{"compound": "diffusion of the pair of substitutional Ge and a vacancy on Al sites along the Σ3 (111)[1-10] symmetric tilt grain boundary in CsCl-type IrAl", "method": "DFT-r2SCAN", "remark": "not checked against measurements", "segregation energy relative to the same defect in bulk IrAl (negative = favourable) [eV]": 0.52}